Computed values

| Formula | Space group | System | Theory | Remark | ΔE_B(Si 2p) w.r.t. perfect bulk (initial-state approx., 1 atom, 3.7 Å from defect center) [eV] | Average change in silicon 2p binding energy from its perfect-crystal value for 2 atoms 3.8 Å from the defect center (initial-state approximation) [eV] | ΔE_B(Si 2p) w.r.t. perfect bulk (initial-state approx., 1 atom, 4.0 Å from defect center) [eV] | ΔE_B(Si 2p) w.r.t. perfect bulk (initial-state approx., 1 atom, 4.1 Å from defect center) [eV] | ΔE_B(Si 2p) w.r.t. perfect bulk (initial-state approx., 1 atom, 5.4 Å from defect center) [eV] |
|---|---|---|---|---|---|---|---|---|---|
| diamond cubic Si | Fd-3m | interstitial Li next to interstitial O, charge +1 | r2SCAN | such values missed their lab check; one k-point can split like atoms by about 0.3 eV; the frozen core may make Si's shifts 10 to 20% too large | 0.43 | 0.11 | 0.17 | 0.31 | 0.36 |